Calculated properties

At the PET-MAD-S 1.6+D3(BJ) (machine-learned potential) level, rhombohedral Hg$_7$S$_2$Se$_3$Te$_2$ in R3m shows a ΔE$_f$ of -0.2 eV/atom.
According to vdW-DF2, Al5PSb4 in R3m has a compression modulus of 45 GPa.
According to PET-MAD-S 1.6 (machine-learned potential), Sc2P in P4/nmm has a mean atomic volume of 18 Å^3/atom.
At the PET-OMat-S (machine-learned potential) level, CaPr2S3 in P-3m1 shows a mean atomic volume of 24 Å^3/atom.